Computed values

Task: estimate the rev-vdW-DF2 on r2SCAN+rVV10 geometries result for the reaction W-O + H2S → W-SH + H-O of one molecule with one W-O bond in amorphous WO3 (at one 1.7 Å bond picked for a low transition state, with the attacked W bonded to 4 O, and the leaving O to 1 W) (remark: the same calculation in r2SCAN+rVV10 missed its lab check on reaction energies; a learned potential made the glass; other bonds change too; its cells are open ones, with large voids; the search is unsure in glasses with a metal; the attacked bond doesn't fully break).
Answer: reaction energy (from the free gas and the empty glass, negative if favourable) -0.93 eV

Q: What does PBEsol on HSE06 geometries give for an O vacancy with added Cl (charge +1; 2.1 Å into the amorphous Al2O3 from the interface; nearest its centre are Cl at 0.0 Å, Al at 2.2 Å and In at 2.6 Å) in a stack of non-crystalline Al2O3 layer over a non-crystalline InGaZnO4 underlayer (remark: atoms' shifts narrowly missed their lab check; one small model of the interface; includes a wider rearrangement of the stack)?
A: The initial-state Al 2p binding-energy shift caused by the defect (one atom 3.2 Å from the defect's centre, the higher in value of 2 sorts there) is 0.61 eV, the initial-state O 1s binding-energy shift caused by the defect (one atom 3.3 Å from the defect's centre) is 0.38 eV and the initial-state Ga 2p binding-energy shift caused by the defect (one atom 3.7 Å from the defect's centre) is 0.24 eV.